Calculated properties

A C atom (in C4H12N2Si; bonded to 3 H and N; one of 4 alike) of reacted SiH2(NMe2)2 (split into C4H12N2Si (on Ir) and 2 × H (on Ir)) on bare Ir(111) surface (θ = 0.98 nm⁻²) was studied in RPBE ΔSCF on r2SCAN+rVV10 geometries (remark: not checked against measurements; other products may be lower; the hole is probably overscreened in this small cell; a charge-transfer final state, so the main line may lie higher), where its core-level C 1s binding-energy shift (relative to C bonded to 3 H and N in gaseous SiH2(NMe2)2, after adding the adsorbate-free surface's work function) equals -0.09 eV.
Within PBEsol ΔSCF on r2SCAN+rVV10 geometries, a C atom (bonded to 3 H and Si; one of 3 alike) of intact adsorbed SiHMe3 on pristine (101) facet of anatase TiO$_2$ (θ = 0.86 nm⁻²) (remark: not checked against measurements) is found to have a core-level C 1s binding-energy shift (relative to C bonded to 3 H and Si in gaseous SiHMe3) of -0.32 eV.
A C atom (bonded to H, 2 C and Mg; C-C 1.37 to 1.45 Å, C-Mg 2.52 Å; one of 2 alike) of intact adsorbed MgCp2 on unpassivated germanium (100) in the p(2×2) tilted-dimer structure (θ = 0.78 nm⁻²) was studied in r2SCAN ΔSCF on r2SCAN+rVV10 geometries (remark: not checked against measurements; partly dissociated, with a bond stretched by over 18%; less sure, as electrons probably drifted into a level that the hole pulls down), where its C 1s core-level shift with respect to C bound to H, 2 C and Mg in gas-phase magnesocene equals -0.77 eV and its screening-induced part of the C 1s core-level shift relative to the C bonded to H, 2 C and Mg in free MgCp2 molecules equals -1.87 eV.
A C atom (in a molecule with no bond to the surface; bonded to H, O and C) of intact adsorbed benzaldehyde on Ru(0001), with a full layer of H in fcc hollows (coverage 0.99 per nm²) was studied in r2SCAN ΔSCF on r2SCAN+rVV10 geometries (remark: not checked against measurements; a charge-transfer final state, so the main line may lie higher), where its core-level C 1s binding-energy shift (relative to C bonded to H, O and C in gaseous benzaldehyde, after adding the adsorbate-free surface's work function) equals -2.32 eV and its final-state (screening) part of the C 1s shift (relative to C bonded to H, O and C in gaseous benzaldehyde, after adding the adsorbate-free surface's work function) equals -2.67 eV.
Within r2SCAN ΔSCF on r2SCAN+rVV10 geometries, a C atom (in CH3; bonded to 3 H, and to Au of the surface) of the adsorbed product of the step AlMe3 → AlMe2* + Me* on bare Au(111) (coverage 0.86 per nm²) (remark: not checked against measurements; the real surface's full reconstruction is left out; the product may have lower forms) is found to have a C 1s CLS (reference: C bonded to 3 H and Al in TMAl gas, WF of the adsorbate-free surface added) of -1.47 eV, an initial-state part of the C 1s shift (relative to C bonded to 3 H and Al in gaseous AlMe3, after adding the adsorbate-free surface's work function) of 1.91 eV and a final-state (screening) part of the C 1s shift (relative to C bonded to 3 H and Al in gaseous AlMe3, after adding the adsorbate-free surface's work function) of -3.38 eV.
A C atom (in C3H8HfN; bonded to 3 H and N) of the adsorbed product of the step O-H* + (O)2Hf(NEtMe)2* → (O)3Hf(NEtMe)* + HNEtMe (earlier: Hf(NEtMe)4 binds at O-H and loses NEtMe as HNEtMe, then the grafted group loses NEtMe as HNEtMe to another O-H) on monoclinic HfO$_2$($\bar{1}$11) hydroxylated to 2.3 bridged and 2.3 terminal OH groups/nm² (θ = 0.76 nm⁻²) was studied in PBEsol ΔSCF on r2SCAN+rVV10 geometries (remark: not checked against measurements; the product may have lower forms), where its core-level shift of C 1s, referenced to C bonded to 3 H and N in isolated Hf(NEtMe)4, mean of 4 such atoms equals -0.05 eV.
A C atom (bonded to 3 Si at 1.88 to 1.90 Å and 1 P at 1.89 Å; bonded to the added P; 1.3 Å into the 4H-SiC from the interface at the Si face (0001) of 4H-SiC) at a C dangling bond (backed by three C, a C on a Si site of the top layer) with P in place of the C (charge 0; 0.6 Å into the 4H-SiC from the interface at the Si face (0001) of 4H-SiC) in a stack of SiO$_2$ on the {0001} faces of 4H-SiC (structural model 4) was studied in PBEsol ΔSCF on HSE06 geometries (remark: atoms' shifts narrowly missed their lab check; one small model of the interface), where its defect-induced shift in the C 1s binding energy of the same atom equals -0.27 eV, its C 1s chemical shift due to initial-state effects, relative to the same atom in the defect-free system equals -0.20 eV and its final-state term of ΔE$_B$(C 1s) relative to the same atom in the defect-free model equals -0.07 eV.
A C atom (in a molecule with no bond to the surface; bonded to 2 H and 2 C) of intact adsorbed Si(nPr)(OMe)3 on β-Si3N4(0001) with 6.0 NH2 and 6.0 NH per nm² (coverage 0.67 per nm²) was studied in HSE06 ΔSCF on r2SCAN+rVV10 geometries (remark: not checked against measurements), where its core-level C 1s binding-energy shift (relative to C bonded to 2 H and 2 C in gaseous Si(nPr)(OMe)3) equals -0.81 eV.
Within HSE06 ΔSCF on r2SCAN+rVV10 geometries, a C atom (bonded to 2 F and C, and to N of the surface; one of 2 alike) of intact adsorbed hexafluorobutadiene on bare GaN(10-10) (coverage 1.01 per nm²) (remark: not checked against measurements) is found to have a ΔBE(C 1s) vs. C bonded to 2 F and C in C$_4$F$_6$(g) of -1.61 eV.
A C atom (in C9H17N2O3Ti; bonded to H, O and 2 C; one of 2 alike) of the adsorbed product of the step O-Ti(C5H5)(NMe2)2* + O3 → O-Ti(NMe2)2(C5H5O3)* (earlier: TiCp(NMe2)3 binds at O-H and loses NMe2 as HNMe2) on (101) surface of α-cristobalite SiO$_2$ with a single-silanol density of 4.9 nm⁻² (θ = 0.61 nm⁻²) was studied in r2SCAN ΔSCF on r2SCAN+rVV10 geometries (remark: not checked against measurements; the product may have lower forms), where its core-level C 1s binding-energy shift (relative to C bonded to H, 2 C and Ti in gaseous TiCp(NMe2)3) equals 2.23 eV, its initial-state part of the C 1s shift (relative to C bonded to H, 2 C and Ti in gaseous TiCp(NMe2)3) equals 2.39 eV and its final-state (screening) part of the C 1s shift (relative to C bonded to H, 2 C and Ti in gaseous TiCp(NMe2)3) equals -0.16 eV.
Within RPBE ΔSCF on r2SCAN+rVV10 geometries, a C atom (bonded to O and 2 C, and to 2 Ta of the surface) of intact adsorbed acetylacetone (enol) on bare Ta(110) surface (θ = 0.81 nm⁻²) (remark: not checked against measurements) is found to have a core-level C 1s binding-energy shift (relative to C bonded to O and 2 C in gaseous Hacac, 1.25, 1.43 and 1.50 Å from its heavy neighbours, after adding the adsorbate-free surface's work function) of -2.20 eV.
A C atom (in CHO2; bonded to H and 2 O) of the adsorbed product of the step OH* + HCOOH → O2CH* + H2O on hydroxylated hexagonal La$_2$O$_3$(0001) (10.0 OH/nm²) (θ = 0.83 nm⁻²) was studied in HSE06 ΔSCF on r2SCAN+rVV10 geometries (remark: not checked against measurements; one of several forms of this termination; the surface is metastable, as it has a lower form; the product may have lower forms; a little less sure, as it converged slowly), where its ΔBE(C 1s) vs. C bonded to H and 2 O in HCOOH(g) equals -3.07 eV.
Within RPBE ΔSCF on r2SCAN+rVV10 geometries, a C atom (in C3NiO3; bonded to O and Ni, and to Rh of the surface; one of 2 alike) of the adsorbed product of the step Ni(CO)4 → Ni(CO)3* + CO* on bare Rh(111) (coverage 1.01 per nm²) (remark: not checked against measurements; the product may have lower forms) is found to have a C 1s BE shift (adsorbate-free surface WF added, ref. C bound to O and Ni in Ni(CO)$_4$ gas) of -3.10 eV.
Within RPBE ΔSCF on r2SCAN+rVV10 geometries, a C atom (bonded to 3 F and C; C-F 1.35 to 1.36 Å, C-C 1.49 Å) of intact adsorbed hexafluoroacetylacetone (enol) on (111)-oriented TiN with one NH on every N site of the next growth layer (θ = 1.08 nm⁻²) (remark: not checked against measurements; an idealized termination; a bond of the surface opens) is found to have a core-level C 1s binding-energy shift (relative to C bonded to 3 F and C in gaseous Hhfac, 1.34, 1.34, 1.34 and 1.52 Å from its heavy neighbours, after adding the adsorbate-free surface's work function) of -4.59 eV.
Within PBEsol ΔSCF on r2SCAN+rVV10 geometries, a C atom (bonded to 3 H and C; C-C 1.53 Å) of intact adsorbed acetylacetone (enol) on (0001)-oriented wurtzite-phase ZnO, surface-hydroxylated to 5.6 bridging OH groups/nm² (θ = 0.92 nm⁻²) (remark: not checked against measurements; the slab has an unscreened polarization field; at best metastable, as a reacted form is lower; a bond of the surface opens) is found to have a carbon 1s core-electron binding energy shift (ΔCEBE) relative to the C site bonded to 3 H and one C in gaseous H(acac), 1.49 Å from its non-hydrogen neighbor of -3.08 eV.
Within PBEsol ΔSCF on r2SCAN+rVV10 geometries, a C atom (bonded to H, N and C, and to W of the surface; one of 2 alike) of intact adsorbed imidazole on bare W(110) surface (θ = 0.88 nm⁻²) (remark: not checked against measurements) is found to have a core-level C 1s binding-energy shift (relative to C bonded to H, C and N in gaseous imidazole, a mean over 2 such atoms, after adding the adsorbate-free surface's work function) of -1.42 eV.
A C atom (bonded to H and 2 C, and to 2 Co of the surface) of intact adsorbed MgCp2 on bare Co(0001) surface (θ = 1.19 nm⁻²) was studied in RPBE ΔSCF on r2SCAN+rVV10 geometries (remark: not checked against measurements; partly dissociated, with a bond stretched by over 18%; at best metastable, as a reacted form is lower), where its core-level C 1s binding-energy shift (relative to C bonded to H, 2 C and Mg in gaseous MgCp2, after adding the adsorbate-free surface's work function) equals -0.47 eV.
A C atom (bonded to 2 H, C and Ga, and to Ta of the surface) of intact adsorbed GaEt3 on clean, distorted cubic TaN(100) surface (θ = 0.65 nm⁻²) was studied in RPBE ΔSCF on r2SCAN+rVV10 geometries (remark: not checked against measurements; the thin slab distorts; the surface is metastable, as it has a lower form; the slab is probably too thin, so it may be 0.4 eV off), where its core-level C 1s binding-energy shift (relative to C bonded to 2 H, C and Ga in gaseous GaEt3, after adding the adsorbate-free surface's work function) equals -1.68 eV.
Within PBEsol ΔSCF on r2SCAN+rVV10 geometries, a C atom (in C5H13AlO; bonded to 3 H and C; one of 2 alike) of reacted AlMe2(OiPr) (turned into C5H14AlO2 (with OH from the slab, on Si)) on dimerized (100) face of Si$_{0.5}$Ge$_{0.5}$, each dimer carrying OH on its silicon atom and H on its germanium atom, with the OH groups zigzagging from side to side along the row (θ = 0.82 nm⁻²) (remark: not checked against measurements; one random arrangement of the alloy; other products may be lower) is found to have a carbon 1s core-electron binding energy shift (ΔCEBE) relative to C bonded to 3 H and one C in gaseous (CH3)2AlOCH(CH3)2 of -1.43 eV.
A C atom (bonded to 3 H and C) of intact adsorbed EtNH2 on a-Al$_2$O$_3$ (7.2 OH/nm²) (θ = 0.90 nm⁻²) was studied in PBEsol ΔSCF on r2SCAN+rVV10 geometries (remark: not checked against measurements; one small patch, and a learned potential made the glass; the surface is metastable, as it has a lower form), where its core-level C 1s binding-energy shift (relative to C bonded to 3 H and C in gaseous EtNH2) equals 0.37 eV.
A C atom (bonded to 4 Cl) of gaseous carbon tetrachloride (CCl4) (in the isolated-molecule limit) was studied in all-electron r2SCAN ΔSCF on r2SCAN+rVV10 geometries, where its ΔBE(C 1s) vs. gas-phase CH$_4$ (reference C bonded to 4 H) equals 5.83 eV.
The Ti$_\text{Si}$–N$_\text{i}$ pair in 4H-SiC (4H polytype, charge -1, on the Si site with 4 C at 1.88 to 1.89 Å and the C site with 4 Si at 1.88 to 1.90 Å, atom: C with 1 N at 1.38 Å, 2 Si at 1.79 Å and 1 Ti at 2.06 Å, 1.4 Å from the defect) was studied in r2SCAN ΔSCF (remark: such values missed their lab check), where its carbon 1s core-electron binding energy minus its value at the same site in the defect-free lattice equals -0.95 eV, its C 1s core-level binding energy shift relative to the average over C sites in the perfect crystal equals -0.97 eV, its initial-state contribution to the C 1s core-level shift relative to the same site in the perfect crystal equals -0.93 eV and its final-state term of the C 1s CLS (referenced to the equivalent site in the defect-free bulk) equals -0.02 eV.
Within PBEsol ΔSCF on r2SCAN+rVV10 geometries, a C atom (in CH3; bonded to 3 H, and to 3 Mo of the surface) of reacted ZnMe2 (split into CH3Zn (on Mo) and CH3 (on Mo)) on bare Mo(110) surface (θ = 0.89 nm⁻²) (remark: not checked against measurements; other products may be lower) is found to have a ΔBE C 1s + φ (ref. C bonded to 3 H and Zn in gaseous ZnMe2, φ of the adsorbate-free surface) of -0.66 eV.
Within HSE06 ΔSCF on r2SCAN+rVV10 geometries, a C atom (bonded to 3 H and C; one of 2 alike) of intact adsorbed acetone on clean ($\bar{1}$11)-oriented monoclinic ZrO$_2$ surface (θ = 0.75 nm⁻²) (remark: not checked against measurements; a bond of the surface opens) is found to have a ΔE$_B$(C 1s) versus C bonded to 3 H and C in acetone vapour of -1.72 eV.